crystal & method & valence offset (film less substrate) [eV] & conduction offset (film less substrate) [eV] \\
\hline
orthorhombic SrV$_{2}$O$_{6}$(100)/rhombohedral Sr$_{2}$NI(0001) stack & r2SCAN+rVV10 with HSE06 band edges & -3.20 & -1.79 \\
F-43m ZnS(100) on P63mc BeO(10-10) & r2SCAN+rVV10 with HSE06 band edges & 3.27 & -2.92 \\